Computed values

When fluorine substituting for chlorine (FCl) (2-fold site) in IrNaK2Cl6 (I4/m) (1 out of 18) is calculated with SevenNet-l3i5 (machine-learned potential), the substitution energy is -1.26 eV.